crystal & case & functional & remark & result \\
\hline
a-HfO₂ with an OH site density of 6.7 sites/nm² & HfCl4 adsorbed on a full inhibitor layer of 1,2-ethanedithiol (bound by ethanedithiol + OH* → C2H5S2* + H2O; 3.3 per nm²), less one molecule per cell,, surface cell area 1.19 nm², p = 10 Pa & transition-state theory on ωB97M-V//r2SCAN+rVV10 & not checked against measurements; one patch of a glass that a learned potential made; with estimated vibrations & log10 of the equilibrium fractional coverage by the intact molecule, ignoring reactions (250 °C) 0.0 \\
pristine Ru(101̄0) & reaction MoO2Cl2 → MoO2Cl* + Cl* at a full inhibitor layer of aniline (bound by aniline → C6H6N* + ½ H2; 3.3 per nm²), less one molecule per cell,, 0.92 nm² periodic slab model & r2SCAN+rVV10 & not checked against measurements; from a constrained structure, not a true saddle; r2SCAN+rVV10's magnetism here may be an artefact & transition-state energy (relative to the separated reactants) -2.03 eV; activation barrier (from the adsorbed state) 0.54 eV \\
bare Cu(111) & reaction Ta(NtBu)(NMe2)3 → C10H26N4Ta* + H* (by C-H scission; Ta(NtBu)(NMe2)3 = (tert-butylimido)tris(dimethylamido)tantalum), 1.48 nm² cell & r2SCAN+rVV10 & not checked against measurements & reaction energy (from the separated reactants to the adsorbed products, with the surface annealed) -1.63 eV \\
bare W(110) & reaction Hf(NMe2)4 → C8H23HfN4* + H* (by C-H scission; Hf(NMe2)4 = tetrakis(dimethylamido)hafnium) at a full inhibitor layer of butylsilane (bound by SiH3(nBu) → SiC4H11* + ½ H2; 4.7 per nm²), 1.48 nm² cell & r2SCAN+rVV10 & - & reacting C-H distance at the transition state 1.96 Å; reacting H-W distance at the transition state 1.94 Å; reacting C-W distance at the transition state 3.83 Å \\
α-cristobalite SiO2(101) with 4.9 OCH3 per nm² & reaction Ru(tmm)(CO)3 → Ru(tmm)(CO)2* + CO (Ru(tmm)(CO)3 = tricarbonyl(trimethylenemethane)ruthenium), 1.63 nm² cell & HSE06-D3(BJ)//r2SCAN+rVV10 & r2SCAN+rVV10 missed its lab check on barriers & activation barrier (from the adsorbed state) 1.88 eV; transition-state energy (relative to the separated reactants) 1.37 eV \\
Si(100)-(2×1), with one NH2 and one H on each dimer, and every NH2 on the same side of the row & reaction Mo(CO)6 → MoC6O6(NH2)* (in which the surface's Si-N bond parts, with what it took from the surface in brackets), 1.18 nm² cell, gas at 10 Pa & transition-state theory on optB88-vdW//r2SCAN+rVV10 & r2SCAN+rVV10 missed its lab check on sticking probabilities; with estimated vibrations & log10 of the rate constant of the reaction from the adsorbed state in s⁻¹ (250 °C) -0.6 \\
bare TiSi₂(001) in the C54 phase & reaction C4H10O3P* + H2 → BuPO3H2 + H* at a full inhibitor layer of butylphosphonic acid (bound by BuPO3H2 → PC4H10O3* + H*; 3.8 per nm²), surface cell area 1.57 nm², p = 10 Pa & transition-state theory on rev-vdW-DF2//r2SCAN+rVV10 & r2SCAN+rVV10 missed its lab check on layers' densities and losses; a higher saddle may lie on the way; may be too slow, as its settled product isn't used; the slab has a lower form & Arrhenius activation energy of the reaction from the adsorbed state (250 °C) 0.75 eV; log10 of the rate constant of the reaction from the adsorbed state in s⁻¹ (250 °C) 4.7; log10 of the reverse rate constant in s⁻¹ (250 °C) 12.1; log10 of the reaction probability per collision (250 °C) -28.9 \\
clean TiN(100) surface & reaction Mo(CO)6 → Mo(CO)5* + CO* at a full inhibitor layer of butanal (bound by butanal → C4H7O* + ½ H2; 5.6 per nm²), surface cell area 1.78 nm², p = 10 Pa & transition-state theory on r2SCAN+rVV10 & not checked against measurements; from a constrained structure, not a true saddle; with estimated vibrations & log10 of the prefactor of the reaction from the adsorbed state in s⁻¹ (250 °C) 10.6; log10 of the rate constant of the reaction from the adsorbed state in s⁻¹ (250 °C) -8.5 \\
amorphous MoO3 with 4.1 OH per nm² (a model of molybdenum's native oxide), carrying the product of O-H* + Mo(NtBu)2(NMe2)2 → O-Mo(NtBu)2(NMe2)* + HNMe2 & reaction Mo(NtBu)2(NMe2)* + H2 → MoH(NtBu)2* + HNMe2, 1.46 nm² periodic slab model & rev-vdW-DF2//r2SCAN+rVV10 & not checked against measurements; from a constrained structure, not a true saddle; one patch of a glass that a learned potential made & activation barrier (from the adsorbed state) 1.09 eV; transition-state energy (relative to the separated reactants) 0.99 eV \\
amorphous Ta2O5 with 4.7 OH per nm² & reaction O-H* + Ru(cymene)(chd) → O-Ru(cymene)(chd·H)* (Ru(cymene)(chd) = (1,3-cyclohexadiene)(p-cymene)ruthenium), 1.27 nm² cell & optB88-vdW//r2SCAN+rVV10 & r2SCAN+rVV10 missed its lab check on barriers; a lower path may exist; one patch of a glass that a learned potential made; the slab has a lower form & activation barrier (from the adsorbed state) 0.93 eV; transition-state energy (relative to the separated reactants) -0.70 eV \\
a-Al₂O₃ with an OH site density of 7.2 sites/nm² & reaction O-H* + GaCl3 → O-GaCl2* + HCl, surface cell area 1.11 nm², p = 10 Pa & transition-state theory on optB88-vdW//r2SCAN+rVV10 & not checked against measurements; one patch of a glass that a learned potential made; other bonds change too; the slab has a lower form & Arrhenius activation energy of desorption of the gaseous product (250 °C) 0.32 eV; log10 of the rate constant of desorption of the gaseous product in s⁻¹ (250 °C) 11.8 \\
bare Co(0001) & reaction HfCl4 → HfCl3* + Cl* at a full inhibitor layer of trimethoxy(propyl)silane (bound by Si(nPr)(OMe)3 → SiC6H15O3* + ½ H2; 1.4 per nm²), 1.47 nm² cell & rev-vdW-DF2//r2SCAN+rVV10 & not checked against measurements & reaction energy (from the separated reactants to the adsorbed products) -1.41 eV \\
β-Si₃N₄(0001) surface terminated with 6.0 Si-H and 6.0 NH groups per nm² & reaction MoF6 → MoF5* + F* (opening one of the surface's Si-N bonds), 1.50 nm² periodic slab model & rev-vdW-DF2//r2SCAN+rVV10 & not checked against measurements & reaction energy (from the separated reactants to the adsorbed products) 0.28 eV \\
Mo(110), with half a layer of O in threefold hollows (2×1) & reaction [C4H9S]* + Hf(NMe2)4 → NMe2* + [C4H9S]Hf(NMe2)3 (Hf(NMe2)4 = tetrakis(dimethylamido)hafnium) at a full inhibitor layer of butanethiol (bound by BuSH → C4H9S* + ½ H2; 5.0 per nm²), less one molecule per cell,, 1.82 nm² cell & r2SCAN+rVV10 & not checked against measurements; a higher saddle may lie on the way; an inhibitor lifts off the surface, over an unknown barrier; from a constrained structure, not a true saddle; the reference layer relaxed to a lower form & transition-state energy (relative to the separated reactants) 2.40 eV; activation barrier (from the adsorbed state) 3.12 eV \\